antipolar orthorhombic (Pbca) ZrO2 with N on 3.12% of the anion sites and Cl on 3.12% of the anion sites, fully relaxed Zr32O60N2Cl2 supercell | r²SCAN+rVV10 (remark: not checked against measurements) | ΔE vs. Pca2_1: -13.6 meV per formula unit
tetragonal (P42/nmc) Hf0.5Zr0.5O2:Sc,Cl with Sc at a cation-site fraction of 6.25% and Cl at an anion-site fraction of 3.12%, zero pressure, one Hf15Zr15Sc2O62Cl2 SQS | PBEsol (remark: the same calculation in r2SCAN+rVV10 missed its lab check; the tetragonal cell is distorted, and is tetragonal only on average) | ΔE vs. Pca2_1: 37.1 meV per formula unit
antipolar Pbca-ZrO2 with 3.12% of the host cations replaced by strontium and 6.25% by niobium, zero pressure, one Zr29Nb2SrO64 SQS | PBEsol (remark: not checked against measurements) | ΔE vs. Pca2_1: -11.9 meV per formula unit
strontium and tungsten co-doped Hf0.5Zr0.5O2, monoclinic P21/c polymorph, 3.12% and 3.12% of cation sites respectively, zero pressure, one Hf15Zr15SrWO64 SQS | HSE06 on r²SCAN+rVV10 geometries (remark: not checked against measurements) | ΔE vs. Pca2_1: -52.4 meV per formula unit
antipolar orthorhombic (Pbca) Hf0.5Zr0.5O2 with La on 3.12% of the cation sites and H on 1.56% of the anion sites, stress-free, one quasi-random Zr16Hf15LaO63H cell | HSE06 on r²SCAN+rVV10 geometries (remark: not checked against measurements) | ΔE vs. Pca2_1: -6.6 meV per formula unit
magnesium and tantalum co-doped HfO2, monoclinic P21/c polymorph, 6.25% and 12.5% of cation sites respectively, zero pressure, one Hf26Ta4Mg2O64 SQS | PBEsol (remark: not checked against measurements) | ΔE vs. Pca2_1: -72.0 meV per formula unit
ZrO2 in the tetragonal P42/nmc phase with 3.12% barium and 6.25% tantalum substitution on the cation sublattice, zero pressure, one Zr29Ta2BaO64 SQS | HSE06 on r²SCAN+rVV10 geometries (remark: the same calculation in r2SCAN+rVV10 missed its lab check) | ΔE vs. Pca2_1: 23.5 meV per formula unit
tetragonal (P42/nmc) Hf0.5Zr0.5O2 with Eu on 12.5% of the cation sites and compensating vacancies on 3.12% of the O sites, stress-free, one quasi-random Hf14Zr14Eu4O62 cell | PBEsol (remark: the same calculation in r2SCAN+rVV10 missed its lab check; the tetragonal cell is distorted, and is tetragonal only on average; nearer to cubic than to tetragonal) | ΔE vs. Pca2_1: -24.8 meV per formula unit
Hf0.75Zr0.25O2 in the tetragonal P42/nmc structure with Al replacing 12.5% of the cations, charge-balanced by vacancies on 3.12% of the O sites, zero pressure, one Hf21Zr7Al4O62 SQS | LDA (remark: the same calculation in r2SCAN+rVV10 missed its lab check; the tetragonal cell is distorted, and is tetragonal only on average) | ΔE vs. Pca2_1: -48.8 meV per formula unit
nonpolar orthorhombic Pbcn polymorph of Hf0.25Zr0.75O2 at an Ti cation fraction of 3.12%, zero pressure, one Zr24Hf7TiO64 SQS | HSE06 on r²SCAN+rVV10 geometries (remark: not checked against measurements) | ΔE vs. Pca2_1: 23.3 meV per formula unit
Hf0.75Zr0.25O2:Sr (3.12 cat%) in the monoclinic P21/c phase with compensating V_O on 1.56% of sites, zero pressure, one Hf23Zr8SrO63 SQS | PBEsol (remark: not checked against measurements) | ΔE vs. Pca2_1: -44.3 meV per formula unit
antipolar orthorhombic (Pbca) Hf0.5Zr0.5O2 with Si on 6.25% of the cation sites and uncompensated vacancies on 1.56% of the O sites, stress-free, one quasi-random Hf15Zr15Si2O63 cell | HSE06 on r²SCAN+rVV10 geometries (remark: not checked against measurements) | ΔE vs. Pca2_1: 35.7 meV per formula unit
strontium and tungsten co-doped HfO2, monoclinic P21/c polymorph, 3.12% and 3.12% of cation sites respectively, zero pressure, one Hf30SrWO64 SQS | r2SCAN (remark: not checked against measurements) | ΔE vs. Pca2_1: -50.2 meV per formula unit
Ca-substituted Pbca HfO2 (3.12% of cation sites) carrying both compensating (1.56%) and uncompensated (3.12%) vacancies on the O sublattice, zero pressure, one Hf31CaO61 SQS | LDA (remark: not checked against measurements) | ΔE vs. Pca2_1: -15.5 meV per formula unit
antipolar Pbca-Hf0.5Zr0.5O2 with 3.12% of the host cations replaced by scandium and 3.12% by phosphorus, zero pressure, one Hf15Zr15ScPO64 SQS | r²SCAN+rVV10 (remark: not checked against measurements) | ΔE vs. Pca2_1: -2.4 meV per formula unit
monoclinic (P21/c) ZrO2 with Ca on 6.25% of the cation sites and Mo on 6.25% of the cation sites, stress-free, one quasi-random Zr28Ca2Mo2O64 cell | HSE06 on r²SCAN+rVV10 geometries (remark: not checked against measurements) | ΔE vs. Pca2_1: -44.5 meV per formula unit
monoclinic P21/c phase of HfO2 with 6.25 cat.% La, a compensating O-vacancy site fraction of 1.56% and an uncompensated one of 3.12%, zero pressure, one Hf30La2O61 SQS | r2SCAN (remark: not checked against measurements) | ΔE vs. Pca2_1: -31.7 meV per formula unit
lanthanum and vanadium co-doped ZrO2, monoclinic P21/c polymorph, 9.38% and 9.38% of cation sites respectively, zero pressure, one Zr26La3V3O64 SQS | HSE06 on r²SCAN+rVV10 geometries (remark: not checked against measurements; the polar phase is strongly distorted) | ΔE vs. Pca2_1: 1.1 meV per formula unit
HfO2 in the tetragonal P42/nmc structure with Tb replacing 6.25% of the cations, charge-balanced by vacancies on 1.56% of the O sites, zero pressure, one Hf30Tb2O63 SQS | HSE06 on r²SCAN+rVV10 geometries (remark: the same calculation in r2SCAN+rVV10 missed its lab check) | ΔE vs. Pca2_1: 38.0 meV per formula unit
Hf0.5Zr0.5O2 in the monoclinic P21/c phase, Y substituting on 6.25% of cation sites and H on 3.12% of anion sites, zero pressure, one Hf15Zr15Y2O62H2 SQS | r2SCAN (remark: not checked against measurements) | ΔE vs. Pca2_1: -47.5 meV per formula unit
(Al, H)-codoped ZrO2 in the antipolar Pbca structure (3.12% cation and 1.56% anion substitution, respectively), zero pressure, one Zr31AlO63H SQS | HSE06 on r²SCAN+rVV10 geometries (remark: not checked against measurements) | ΔE vs. Pca2_1: 2.1 meV per formula unit
tetragonal (P42/nmc) ZrO2 with Al on 12.5% of the cation sites and compensating vacancies on 3.12% of the O sites, with the dopants clustered on neighbouring sites, stress-free, Zr28Al4O62 cell | LDA (remark: the same calculation in r2SCAN+rVV10 missed its lab check) | ΔE vs. Pca2_1: -17.3 meV per formula unit
ZrO2 in the tetragonal P42/nmc phase with 9.38% gallium and 9.38% vanadium substitution on the cation sublattice, zero pressure, one Zr26Ga3V3O64 SQS | r²SCAN+rVV10 (remark: this method missed its lab check; the polar phase is strongly distorted; the tetragonal cell is distorted, and is tetragonal only on average) | ΔE vs. Pca2_1: -44.7 meV per formula unit
tetragonal (P42/nmc) Hf0.25Zr0.75O2 with Sr on 6.25% of the cation sites and compensating vacancies on 3.12% of the O sites, stress-free, one quasi-random Zr23Hf7Sr2O62 cell | PBEsol (remark: the same calculation in r2SCAN+rVV10 missed its lab check; the tetragonal cell is distorted, and is tetragonal only on average; nearer to cubic than to tetragonal) | ΔE vs. Pca2_1: -27.3 meV per formula unit
antipolar orthorhombic (Pbca) ZrO2 with Y on 3.12% of the cation sites and H on 1.56% of the anion sites, stress-free, one quasi-random Zr31YO63H cell | r2SCAN (remark: not checked against measurements) | ΔE vs. Pca2_1: -7.8 meV per formula unit
anion-site Se-doped P21/c monoclinic HfO2 at 1.56% of anion sites, fully relaxed Hf32O63Se supercell | HSE06 on r²SCAN+rVV10 geometries (remark: not checked against measurements) | ΔE vs. Pca2_1: -72.0 meV per formula unit
tetragonal (P42/nmc) Hf0.5Zr0.5O2 with Y on 12.5% of the cation sites and Mo on 6.25% of the cation sites, stress-free, one quasi-random Hf13Zr13Y4Mo2O64 cell | HSE06 on r²SCAN+rVV10 geometries (remark: the same calculation in r2SCAN+rVV10 missed its lab check; the tetragonal cell is distorted, and is tetragonal only on average) | ΔE vs. Pca2_1: -16.7 meV per formula unit